Task: estimate the PET-OMAD-S (machine-learned potential) result for a neutral gallium-on-zirconium antisite (Ga_Zr) (9-fold site) in Cu2Ga3Zr2 (No. 11) (28-atom host supercell, chemical potentials taken from the elemental phases).
Answer: formation energy 2.52 eV

Q: What does r2SCAN meta-GGA give for a manganese-on-vanadium substitution (Mn_V) in B6ScV2 (No. 191) (1-in-12 replacement) (remark: doubtful: the cells may be in different spin or electronic states, so their differences needn't come from the stated change)?
A: The lattice parameter c is 3.235 Å, the mean dopant–neighbour distance over the 12 closest atoms is 2.379 Å and the volumetric strain based on volume per atom is 1.469 %.

Task: estimate the PET-OMat-S (machine-learned potential) result for S6SbTa3Te5W3 (No. 157) (pair in the close arrangement) (remark: doubtful: it includes the strain energy of another functional's geometry).
Answer: pair interaction energy (negative = attractive) -0.406 eV

Q: What does HSE06 hybrid DFT give for a barium-on-calcium substitution (Ba_Ca) in Bi2CaO6 (No. 162) (1-in-6 replacement)?
A: The computed maximum gap around the Fermi energy is 2.792 eV and the computed occupied-unoccupied gap is 2.792 eV.

Q: What does DFT (PBEsol) give for an arsenic-on-selenium substitution (As_Se) (next to 1 Mo and 2 Re) in a sheet of MoReSe6Ta (1-in-18 replacement) (remark: doubtful: the moment doesn't fit the electron count, so bands are partly filled on this k-mesh)?
A: The total magnetization of the cell is 0.723 μB and the maximum spin magnetic moment on a single atom is 0.093 μB.

Q: What does r²SCAN+D3(BJ)-ATM give for a neutral vacancy on the palladium sublattice (v_Pd) (site 1 of 5) in GaPd14V (No. 123) (32-site supercell)?
A: The DOS within ~0.4 eV of E_F is 1.053 states/eV per atom.

Task: estimate the r2SCAN meta-GGA result for a palladium-on-copper substitution (Pd_Cu) in CuMoNbW (No. 216) (1-in-8 replacement).
Answer: substitution energy E_sub -0.42 eV

Q: What does r²SCAN0 give for a neutral vacancy on the tin sublattice (V_Sn) in S3SeSnZr (No. 44) (24-site supercell)?
A: The computed maximum gap around the Fermi energy is 1.562 eV and the computed occupied-unoccupied gap is 1.562 eV.

Q: What does SevenNet-l3i5 (machine-learned potential) give for Ba2Ca2Ag4Te3SF4 (I4mm)?
A: The mean atomic volume is 22.8 Å³/atom.

Q: What does r2SCAN meta-GGA give for Au4In3Sn3 (No. 156)?
A: The DOS within ~0.4 eV of E_F is 0.317 states/eV per atom.

Task: estimate the DFT (PBEsol) result for a neutral aluminum-on-iridium antisite (Al_Ir) in Al2Cu2IrNiTi2 (No. 115) (32-site supercell).
Answer: DOS within ~0.4 eV of E_F 0.502 states/eV per atom

Task: estimate the r²SCAN+D3(BJ)-ATM result for GaO4V (No. 12).
Answer: mean atomic volume 11.2 Å³/atom